Task: estimate the r2SCAN result for L10-ordered PdFe (under 1.5 GPa) (remark: doubtful: it includes the strain energy of another functional's geometry).
Answer: enthalpy relative to the CsCl-type phase -106.7 meV/atom

Task: estimate the PBE result for PtMn in P4/mmm (at 10 GPa, started as P4/mmm) (remark: doubtful: it includes the strain energy of another functional's geometry).
Answer: enthalpy relative to the CsCl-type phase -16.01 meV/atom